Simulation summary

crystal	symmetry	case	theory	remark	result
rock-salt KCl	Fm-3m	electrons	HSE06 + spin-orbit coupling	-	Seebeck coefficient α for a doping density of 1e+18/cm³ at 600 K -478 uV/K; Seebeck coefficient α for a doping density of 1e+19/cm³ at 600 K -283 uV/K; Seebeck coefficient α for a doping density of 1e+20/cm³ at 600 K -113 uV/K
Na₅Tb₄Si₄O₁₆F	I4̄	-	r2SCAN meta-GGA	-	main Raman peak position 855 cm-1; percentage of the total Raman spectral area in the strongest line 25; Raman scattering efficiency S of the strongest mode 29 ×10⁻⁹ per cm per sr; Raman efficiency summed over all modes 110 ×10⁻⁹ per cm per sr; mean ε∞ 2.97
wurtz-stannite Li₂CdSiS₄	-	-	r2SCAN meta-GGA	-	frequency of the strongest IR mode 495 cm-1; integrated IR intensity (strongest peak) 670 km/mol; total infrared intensity 3114 km/mol; wavenumber of the highest-lying longitudinal polar phonon 565 cm-1
bertrandite (Be₄Si₂O₇(OH)₂)	-	-	r2SCAN meta-GGA	-	rms vibrational amplitude of Si in the a direction at 298 K 0.061 Å; r.m.s. amplitude of vibration of silicon parallel to the b axis at 298 K 0.059 Å; square root of the c-axis mean-square displacement (MSD) of Si at 298 K 0.056 Å; rms vibrational amplitude of O in the a direction at 298 K 0.076 Å; r.m.s. amplitude of vibration of oxygen parallel to the b axis at 298 K 0.077 Å; square root of the c-axis mean-square displacement (MSD) of O at 298 K 0.076 Å
thortveitite (Sc₂Si₂O₇)	-	-	r2SCAN meta-GGA	-	Sc RMS displacement per axis at 298 K 0.064 Å; Si RMS displacement per axis at 298 K 0.060 Å; O RMS displacement per axis at 298 K 0.084 Å
IrP2	P21/c	-	HSE06 + spin-orbit coupling	-	carrier concentration n = p in the undoped material at 600 K 8e+14 per cm³; carrier concentration n = p in the undoped material at 900 K 7.5e+16 per cm³
MnAlF5	C2/c	at 300 K	r2SCAN+U	-	median free path of the heat carriers 1.8 nm; median speed of heat-carrying phonons 2.8 km s⁻¹; median τ of heat-carrying phonons 0.68 ps
LiEu(SO₄)₂	P4̄n2	-	r2SCAN and HSE06	has imaginary modes	high-frequency dielectric constant 2.45; index of refraction 1.57; birefringence Δn 0.036; electronic zero-frequency reflectivity R(0) 0.049; optical polarizability 13.8 Å³ per formula unit; wavenumber of the highest-lying longitudinal polar phonon 1228 cm-1
SiSe	Cmc2₁	-	r2SCAN+rVV10	-	vibrational Helmholtz free energy at 50 K 45 meV per atom; vibrational Helmholtz free energy at 100 K 41 meV per atom; vibrational Helmholtz free energy at 200 K 23 meV per atom; vibrational Helmholtz free energy at 298 K -4 meV per atom; vibrational Helmholtz free energy at 600 K -125 meV per atom; vibrational Helmholtz free energy at 1000 K -344 meV per atom
BaCu₂SnS₄ (barium copper tin sulfide)	C2	-	r2SCAN meta-GGA	-	single-crystal elastic constant C46 -4.8 GPa
Ca3In2P4	Pnnm	holes	HSE06 + spin-orbit coupling	-	Seebeck coefficient α for a doping density of 1e+18/cm³ at 900 K 570 uV/K; Seebeck coefficient α for a doping density of 1e+19/cm³ at 900 K 376 uV/K; Seebeck coefficient α for a doping density of 1e+20/cm³ at 900 K 204 uV/K; Seebeck coefficient α for a doping density of 1e+21/cm³ at 900 K 90 uV/K
CuNi₉O₁₀ (copper nickel oxide)	P1̄	600 K	r2SCAN+U	-	lattice thermal conductivity κL in the a direction 6.4 W/(m K); b-axis lattice thermal conductivity 6.1 W/(m K); lattice thermal conductivity along the c axis 5.6 W/(m K)
Lu3SnC	Pm-3m	-	PBEsol + spin-orbit coupling	-	electron–phonon coupling constant λ 0.24; percentage of the electron-phonon coupling constant λ from the three lowest branches 23 %; critical temperature for superconductivity 0.00 K; superconducting Tc from anisotropic theory 0.00 K; phonon-enhanced Sommerfeld coefficient 5.8 mJ/(K² mol of formula units); Fermi-level density of states g(EF) summed over spin 0.40 per eV per atom
C₁₀H₁₈CaO₅	P1̄	negative charge carriers (e⁻)	HSE06 + spin-orbit coupling	The electrons are so heavy that they may hop rather than move in bands, which the calculation assumes	Seebeck coefficient α for a doping density of 1e+18/cm³ at 900 K -776 uV/K; Seebeck coefficient α for a doping density of 1e+19/cm³ at 900 K -578 uV/K; Seebeck coefficient α for a doping density of 1e+20/cm³ at 900 K -380 uV/K; Seebeck coefficient α for a doping density of 1e+21/cm³ at 900 K -182 uV/K
ordered PtSe₀.₅S₁.₅	C2/m	300 K	r2SCAN+rVV10	-	size of cubic forces relative to harmonic forces in per cent for classical thermal motion 14; percentage share of four-phonon interactions in the scattering of heat-conducting phonons 6; percent of lattice heat conduction due to interband phonon tunneling 0.00
KInTe₂ (potassium indium telluride)	I4/mcm	-	HSE06 + spin-orbit coupling	-	undoped electrical conductivity over relaxation time along the a axis at 900 K 0.00038 ×10¹⁸ per Ω m s; intrinsic c-axis conductivity per unit relaxation time (σc/τ) at T = 900 K 0.00060 ×10¹⁸ per Ω m s
Ti₅Ga₃ intermetallic	P6₃/mcm	-	r2SCAN meta-GGA	without LO-TO splitting	highest Γ-point phonon frequency 319 cm-1
Hg(IO₃)₂	P2₁	-	r2SCAN+rVV10	without LO-TO splitting	highest Γ-point phonon frequency 790 cm-1
Na₅InS₄ (sodium indium sulfide)	P2₁/m	300 K	r2SCAN meta-GGA	-	median free path of the heat carriers 8.8 nm; median speed of heat-carrying phonons 2.3 km s⁻¹; median τ of heat-carrying phonons 3.6 ps
Ag3TaTe4	P-43m	at 300 K	r2SCAN+rVV10	-	phonon frequency at 50% of cumulative κ_lat (grain size 100 nm) 23 cm-1; phonon frequency at 90% of cumulative κ_lat (grain size 100 nm) 45 cm-1
CaLa2VO6	P21/c	-	r2SCAN+U	-	Ca RMS displacement per axis at 0 K 0.043 Å; La RMS displacement per axis at 0 K 0.035 Å; V RMS displacement per axis at 0 K 0.037 Å; O RMS displacement per axis at 0 K 0.059 Å
Sr₂Cu₆P₅ (strontium copper phosphide)	I4/mmm	-	r2SCAN meta-GGA	-	resistivity ρ at 300 K 37.0 μΩ-cm
BaP₃ (barium phosphide)	C2/m	-	r2SCAN and r2SCAN+rVV10	-	high-frequency dielectric constant 8.86; ε_ion 5.11; index of refraction 2.98; birefringence Δn 0.315; electronic zero-frequency reflectivity R(0) 0.247; optical polarizability 17.0 Å³ per formula unit
Sr₆YGa(BO₃)₆	R3̄	600 K	r2SCAN meta-GGA	-	lattice thermal conductivity κL in the a direction 1.3 W/(m K); b-axis lattice thermal conductivity 1.3 W/(m K); lattice thermal conductivity along the c axis 1.5 W/(m K)